Calculated properties

formula & symmetry & theory & magnetization M [μB per atom] \\
\hline
MoSbAs & C2/m & r2SCAN & 0.00 \\